First-principles data

Po2 Sb2 Se1 in #166
functional: HSE06 hybrid DFT
calculated Eg^SOC: 0.00 eV